| Compound | Symmetry | Case | Functional | Remark | Result |
|---|---|---|---|---|---|
| 4H-SiC | P63mc | B on C's site next to F on C's site, 4H polytype, charge +1, spin 1/2, on the quasi-cubic site of C and the quasi-cubic site of C, about C1 symmetry, nucleus: Si with 2 C at 1.83 to 1.84 Å and 1 B at 1.87 Å, 3.42 Å from the atom with the most spin | hybrid DFT (HSE06) | this charge is never the stable one | net spin on the atom (in its Voronoi cell) 0.144 electrons; net s spin on the atom (in its PAW sphere) 0.005 electrons; net p spin on the atom (in its PAW sphere) 0.051 electrons; net d spin on the atom (in its PAW sphere) 0.003 electrons |
| monoclinic hafnium(IV) oxide | P2_1/c, monoclinic | point defect P_O, charge +2, spin 1/2, on the O site with 3 Hf at a mean 2.08 Å, about C1 symmetry, nucleus: Hf with 6 O at 2.03 to 2.27 Å and 1 P at 2.82 Å, 2.82 Å from the atom with the most spin | PBEsol on HSE06 geometries | this charge is never the stable one | net spin on the atom (in its Voronoi cell) 0.082 electrons |
| elemental silicon | - | point defect Si_i, charge -1, spin 1/2, about C2v symmetry, nucleus: Si with 4 Si at 2.35 to 2.36 Å, 6.72 Å from the atom with the most spin, mean of 4 alike | DD-PBE0 on HSE06 geometries | probably depends on the cell's size; sensitive to the k-mesh | net spin on the atom (in its Voronoi cell) 0.006 electrons |